## BiSc2O5 (space group Cc)
r2SCAN+rVV10 results
calculated smallest direct gap: 1.31 eV

## Cr2V2O7 (space group P-1)
r2SCAN+U results
calculated smallest direct gap: 0.70 eV

## RbLiHfTeO6 (space group R3)
HSE06 results
calculated smallest direct gap: 4.54 eV
calculated energy gap including spin-orbit interaction: 4.51 eV

## BPF6 (space group Pmmn)
r2SCAN+rVV10 results
calculated smallest direct gap: 5.98 eV

## PbHg2O2 (space group R-3m)
r2SCANh results
calculated smallest direct gap: 1.18 eV
calculated energy gap including spin-orbit interaction: 0.83 eV
ρ_calc: 9.47 g/cm3
energy relative to the most stable decomposition products: 97 meV atom⁻¹

## YCu3O3 (space group Im-3)
r2SCAN results
calculated smallest direct gap: 1.69 eV

## RhSbTe2S (space group Pnma)
HSE06 results
calculated smallest direct gap: 0.66 eV
calculated energy gap including spin-orbit interaction: 0.20 eV

## Sr7Sn(BO3)6 (space group R-3)
HSE06 results
calculated smallest direct gap: 5.76 eV

## Ta2NbO8 (space group P-1)
HSE06 results
calculated smallest direct gap: 3.80 eV

## Mg3Sb2 (space group P42/nmc)
r2SCANh results
calculated smallest direct gap: 1.90 eV
calculated energy gap including spin-orbit interaction: 1.70 eV
ρ_calc: 3.59 g/cm3
energy relative to the most stable decomposition products: -127 meV atom⁻¹
experiment: Mg3Sb2 (P-3m1): density 3.99 g/cm³; Mg3Sb2 (α, P-3m1): band gap 0.82 eV (298 K)

## MgSc3GeN5 (space group Cm)
r2SCAN results
calculated smallest direct gap: 1.90 eV

## In4C4PH12ClF12 (space group R3m)
HSE06 results
calculated smallest direct gap: 4.21 eV
calculated energy gap including spin-orbit interaction: 4.16 eV

## Ag2SiO3 (space group P212121)
HSE06 results
calculated smallest direct gap: 2.02 eV

## SrCuMn2O5 (space group Pnma)
r2SCAN results
calculated smallest direct gap: 1.59 eV

## SrCoSb2S5 (space group I4/mcm)
r2SCAN results
calculated smallest direct gap: 0.84 eV

## Sn2(PO4)F (space group P21/c)
r2SCAN+rVV10 results
calculated smallest direct gap: 3.44 eV